First-principles data

zinc-blende GaP (F-43m), Bi substituting for P, 1 in 16 by HSE06 (remark: doubtful: it includes the strain energy of another functional's geometry) → substitution energy 1.72 eV